Simulation summary

DFT (PBEsol) run on GaAlN2 (space group P3m1) finished: Θ_D (elastic) = 728.0 K
DFT (PBEsol) run on Cs2H2S (space group C2/c) finished: Θ_D (elastic) = 155.5 K
DFT (PBEsol) run on RuAsP (space group Pmn21) finished: Θ_D (elastic) = 551.7 K
DFT (PBEsol) run on Zr2TaNb5S12 (space group P1) finished: Θ_D (elastic) = 359.7 K
DFT (PBEsol) run on La4GaPS2 (space group P2/m) finished: Θ_D (elastic) = 284.0 K
DFT (PBEsol) run on InGaPoSe2 (space group Cc) finished: Θ_D (elastic) = 147.1 K
DFT (PBEsol) run on PbSi4C5 (space group I-4) finished: Θ_D (elastic) = 766.5 K
PET-OMat-S (machine-learned potential) run on Rb2Au6SiGe (space group R3m) finished: Θ_D (elastic) = 125.9 K
DFT (PBEsol) run on Nb11Os (space group Immm) finished: Θ_D (elastic) = 281.4 K
BEEF-vdW run on HgZn3S3Se (space group R3m) finished: Θ_D (elastic) = 251.4 K
DFT (PBEsol) run on RbNaZn2Sb2 (space group P-3m1) finished: Θ_D (elastic) = 220.6 K
DFT (r2SCAN) run on CdAlPSe (space group R3m) finished: Θ_D (elastic) = 309.5 K